Computed values

Task: estimate the r2SCAN result for fcc Au Σ7 (321)[-111] symmetrical tilt boundary containing Tl (one solute atom per 0.95 nm²) (remark: not checked against measurements).
Answer: surface segregation energy from a substitutional site in bulk Au, solute at its most stable site on either fracture surface (negative if bound) -1.47 eV